[r2SCAN+U] K3CeAc2O6 (C2/m): formation energy = -2.89 eV/atom
[r2SCAN+rVV10] C4H14Cl2N2OV (C2/c): formation energy = -0.53 eV/atom
[r2SCAN meta-GGA] Rb4AuSb (C2/c): formation energy = -0.42 eV/atom
[r2SCAN meta-GGA] La2MgNi4Sb3 (P-4m2): formation energy = -0.70 eV/atom
[r2SCAN meta-GGA] Co6Ge5 (C2/m): formation energy = -0.01 eV/atom
[r2SCAN+rVV10] Y5BiTe5 (C2/m): formation energy = -1.57 eV/atom
[r2SCAN meta-GGA] Hf5Rh2In4 (Pbam): formation energy = -0.56 eV/atom
[r2SCAN meta-GGA] YFe4Ge2 (P42/mnm): formation energy = -0.27 eV/atom